DFT results

Q: What does rVV10 give for a Sb-for-Se substitution (site 3 of 4) in 4H(a)-tantalum(IV) selenide (on 1 of 24 sublattice sites)?
A: The ΔE_sub is 2.03 eV.

Q: What does HSE06 hybrid DFT give for a Ge-for-Sb substitution in monoclinic Ga2AlPSb2 (Cm, monoclinic) (on 1 of 10 sublattice sites) (remark: doubtful: it includes the strain energy of another functional's geometry)?
A: The ΔE_sub is 1.02 eV.

Task: estimate the SevenNet-l3i5 (machine-learned potential) result for As substituting for In in AgInSe2 (R-3m) (1 in 7).
Answer: ΔE_sub 1.09 eV

Task: estimate the DFT-LDA result for a W-for-Mo substitution (next to 6 Se) in a sheet of NbMo2Se4Te2 (on 1 of 6 sublattice sites) (remark: doubtful: it includes the strain energy of another functional's geometry).
Answer: ΔE_sub 0.42 eV

Task: estimate the r2SCAN meta-GGA result for Bi substituting for Se (next to 1 Cd, 2 Hg and 1 Zn) in Cd2HgZn3Se6 (Cm) (1 in 18).
Answer: ΔE_sub 2.35 eV

Q: What does vdW-DF-C09 give for an Au-for-Cd substitution (site 2 of 3) in rhombohedral ScCd3InO6 (R3m, rhombohedral) (on 1 of 12 sublattice sites) (remark: doubtful: it includes the strain energy of another functional's geometry)?
A: The ΔE_sub is 3.71 eV.

Q: What does vdW-DF-C09 give for a Sb-for-Te substitution in orthorhombic Y2Se2Te (Immm, orthorhombic) (on 1 of 7 sublattice sites) (remark: doubtful: it includes the strain energy of another functional's geometry)?
A: The ΔE_sub is 1.92 eV.

Task: estimate the r2SCAN meta-GGA result for an Al-for-Ir substitution in orthorhombic CuNiIrS4 (Imma, orthorhombic) (on 1 of 4 sublattice sites).
Answer: ΔE_sub -1.79 eV